{"compound": "wurtzite AlN with 41.7% Sc on the cation sublattice", "system": "fully relaxed, single Al28Sc20N48 SQS, single domain", "method": "HSE", "piezoelectric constant e31 [C/m²]": -0.77, "piezoelectric constant e15 [C/m²]": -0.20, "piezoelectric constant e31,f of a clamped film [C/m²]": -3.12}
{"compound": "ZnInGaO4 (zinc indium gallium oxide)", "space_group": "R3m, no. 160", "system": "Ta_Ga center, ordered structure, charge state +2, phonon-carrier scattering neglected, directionally averaged", "method": "PBEsol (partly with r2SCAN force constants) + T-matrix and Boltzmann transport", "remark": "the same calculation in r2SCAN missed its lab check on dopants that give free carriers; the defect's scattering is probably a little low; the real, disordered material conducts heat much less well", "lattice thermal conductivity at 300 K (1e17 defects/cm³) [W/(m K)]": 23.2, "lattice thermal conductivity at 300 K (1e18 defects/cm³) [W/(m K)]": 23.2, "lattice thermal conductivity at 300 K (1e19 defects/cm³) [W/(m K)]": 22.6, "lattice thermal conductivity at 300 K (1e20 defects/cm³) [W/(m K)]": 18.8, "lattice thermal conductivity at 300 K (1e21 defects/cm³) [W/(m K)]": 10.4}